Simulation summary

According to PBEsol on HSE06 geometries, F on O's site next to Zr on Al's site in alpha-Al2O3 [R-3c] (charge -1, spin 1/2, about C1 symmetry, nucleus: Al with 5 O at 1.89 to 2.05 Å, 3.06 Å from the atom with the most spin) has a quadrupole coupling constant C_Q(²⁷Al) of -9.02 MHz and a spin-up minus spin-down electron count in the atom's Voronoi cell of 0.022 electrons.
At the DD-PBE0 on HSE06 geometries level, the Zr–vacancy complex (Zr_{Al}–V_{Al}) in wurtzite AlN [P63mc] (charge +1, spin 3/2, about Cs symmetry, nucleus: Al with 4 N at 1.88 to 1.89 Å, 1.89 Å from the atom with the most spin, mean of 2 alike) (remark: the ground state is unsure) shows a quadrupole coupling constant C_Q(²⁷Al) of 4.10 MHz and a spin-up minus spin-down electron count in the atom's Voronoi cell of 0.004 electrons.